DFT results

SrMgZn2Si2 in P-3m1; r2SCAN; (ρλ)_c: 110.1 10⁻¹⁶ Ω m²
TiCuGe in P4/nmm; r2SCAN; (ρλ)_c: 11.88 10⁻¹⁶ Ω m²
LaCu$_2$Ag$_3$ in P6/mmm, in the unit cell of LaPt$_2$Ag$_3$; PBEsol; (ρλ)_c: 8.249 10⁻¹⁶ Ω m²
TiPtAl$_2$ in P4/mmm; PBEsol; (ρλ)_c: 18.20 10⁻¹⁶ Ω m²; VRH Poisson's ratio: 0.317; longitudinal sound speed in the polycrystalline material: 5.344 km/s; S-wave velocity of the polycrystalline material: 2.767 km/s; θ$_D$ from elastic constants: 373.6 K
SrZn2 in I41/amd; PBEsol; (ρλ)_c: 14.69 10⁻¹⁶ Ω m²
Y$_2$HfIn$_3$ in P4/mmm; r2SCAN; (ρλ)_c: 24.19 10⁻¹⁶ Ω m²
LaNi2As2 in P-3m1, on the lattice of SrNi2As2; r2SCAN; (ρλ)_c: 15.78 10⁻¹⁶ Ω m²
MgGa$_2$ in P-62m; PBEsol; (ρλ)_c: 6.731 10⁻¹⁶ Ω m²